Computed values

Calculations on Sc on Si's site next to interstitial C in 4H-SiC [P63mc] (in its lowest form at each charge) with DD-r2SCAN (remark: not checked against measurements) yield a lowest principal value of the elastic dipole (positive if it expands the crystal) (charge 0) of 10.6 eV, a middle principal value of the elastic dipole (positive if it expands the crystal) (charge 0) of 29.8 eV and a highest principal value of the elastic dipole (positive if it expands the crystal) (charge 0) of 46.3 eV. Calculations on tin substituting for gallium neighboring a gallium monovacancy in GaN (gallium nitride) (lowest-energy configuration for each charge state) with HSE06 (remark: not checked against measurements) yield a lowest principal value of the elastic dipole (positive if it expands the crystal) (charge 0) of 8.3 eV, a middle principal value of the elastic dipole (positive if it expands the crystal) (charge 0) of 10.9 eV and a highest principal value of the elastic dipole (positive if it expands the crystal) (charge 0) of 12.6 eV. With HSE06, we obtain for N on O's site next to Sr on Hf's site in HfO2 [Pca21] (in its lowest form at each charge) (remark: the supercell may bias an open shell's anisotropy; not checked against measurements) a lowest principal value of the elastic dipole (positive if it expands the crystal) (charge 0) of 18.1 eV, a middle principal value of the elastic dipole (positive if it expands the crystal) (charge 0) of 21.4 eV and a highest principal value of the elastic dipole (positive if it expands the crystal) (charge 0) of 28.0 eV.